{"formula": "hafnium zirconium oxide HfZrO₄", "sg": "Pc, monoclinic", "case": "oxygen vacancy paired with a tantalum dopant on a hafnium site (VO–TaHf), polar orthorhombic phase, Hf and Zr in alternate (001) planes, charge -2, spin 1/2, on the O site with 1 Hf and 2 Zr at a mean 2.11 Å, about C1 symmetry, nucleus: O with 2 Zr at 2.03 to 2.16 Å and 1 Hf at 2.09 Å, 3.61 Å from the atom with the most spin", "xc": "HSE", "remark": "the sign means little, as η is near 1", "electric quadrupole interaction constant eQV_zz/h of O-17 [MHz]": 1.15, "ηQ": 0.98}
{"formula": "alpha-Al₂O₃", "sg": "R3̄c, rhombohedral", "case": "technetium dopant on an aluminum site (TcAl), charge +3, spin 1/2, about C1 symmetry, nucleus: O with 1 Tc at 1.85 Å and 3 Al at 1.93 to 2.13 Å, 1.85 Å from the atom with the most spin", "xc": "PBEsol on HSE06 geometries", "remark": "the sign means little, as η is near 1", "electric quadrupole interaction constant eQV_zz/h of O-17 [MHz]": 2.95}
{"formula": "baddeleyite (ZrO₂)", "case": "ruthenium dopant on a zirconium site (RuZr), charge -1, spin 1/2, about C1 symmetry, nucleus: O with 3 Zr at 2.09 to 2.15 Å, 2.72 Å from the atom with the most spin", "xc": "r²SCAN on HSE06 geometries", "electric quadrupole interaction constant eQV_zz/h of O-17 [MHz]": 1.28, "spin-up minus spin-down electron count in the atom's Voronoi cell [electrons]": 0.042}
{"formula": "hafnium oxide HfO₂", "sg": "Pca2₁, orthorhombic", "case": "hydrogen interstitial defect paired with a tantalum dopant on a hafnium site (Hᵢ–Ta(Hf)), charge -3, spin 1/2, about C1 symmetry, nucleus: O with 3 Hf at 2.10 to 2.24 Å and 1 Ta at 2.33 Å, 2.33 Å from the atom with the most spin", "xc": "DD-PBE0 on HSE06 geometries", "remark": "the electron may be partly the host's own; the sign means little, as η is near 1", "electric quadrupole interaction constant eQV_zz/h of O-17 [MHz]": -1.20}
{"formula": "zircon-type HfSiO₄", "case": "cobalt dopant on a hafnium site (CoHf), charge 0, spin 5/2, about Cs symmetry, nucleus: O with 1 Si at 1.63 Å, 1 Co at 2.08 Å and 1 Hf at 2.25 Å, 2.08 Å from the atom with the most spin, mean of 2 alike", "xc": "r²SCAN on HSE06 geometries", "electric quadrupole interaction constant eQV_zz/h of O-17 [MHz]": -3.95, "spin-up minus spin-down electron count in the atom's Voronoi cell [electrons]": 0.130}
{"formula": "wurtzite GaN", "sg": "P6₃mc, hexagonal", "case": "oxygen dopant on a nitrogen site paired with an iron dopant on a gallium site (ON–FeGa), charge +1, spin 5/2, about Cs symmetry, nucleus: O with 3 Ga at 2.02 to 2.04 Å and 1 Fe at 2.03 Å, part of the defect, 2.03 Å from the atom with the most spin", "xc": "r²SCAN on HSE06 geometries", "electric quadrupole interaction constant eQV_zz/h of O-17 [MHz]": 1.15, "spin-up minus spin-down electron count in the atom's Voronoi cell [electrons]": 0.117}
{"formula": "quartz (SiO₂)", "sg": "P3₂21, trigonal", "case": "native oxygen interstitial paired with a zirconium dopant on a silicon site (Oᵢ–Zr(Si)), charge -1, spin 1/2, about C1 symmetry, nucleus: O with 1 Si at 1.68 Å and 1 Zr at 2.05 Å, part of the defect, 2.04 Å from the atom with the most spin", "xc": "r²SCAN on HSE06 geometries", "electric quadrupole interaction constant eQV_zz/h of O-17 [MHz]": -4.73, "spin-up minus spin-down electron count in the atom's Voronoi cell [electrons]": 0.426}
{"formula": "cubic Y2O3", "sg": "Ia-3", "case": "Si on Y's site next to interstitial H, charge +1, spin 1/2, on the Y site with 6 O at a mean 2.28 Å, about C1 symmetry, nucleus: O with 1 Si at 1.67 Å and 3 Y at 2.36 to 2.54 Å, 1.67 Å from the atom with the most spin", "xc": "r²SCAN on HSE06 geometries", "remark": "this charge is never the stable one", "electric quadrupole interaction constant eQV_zz/h of O-17 [MHz]": -2.91, "spin-up minus spin-down electron count in the atom's Voronoi cell [electrons]": 0.065}